DFT results

With PBEsol + Landauer transport, we obtain for S at the Σ11 (113) symmetric tilt boundary about [1-10] in fcc Cu (replacing Cu, 1.18 solute atoms per nm²) (remark: the same calculation in r2SCAN missed its lab check on pure metals' clean boundaries; may not be converged) a ΔRA relative to the clean boundary of 0.171 fΩ m², a specific resistance of 0.236 fΩ m², a mean probability of electron backscattering at the interface of 21.2 % and an area-normalised Landauer conductance, G/A of 0.8962 ×10¹⁵ S/m².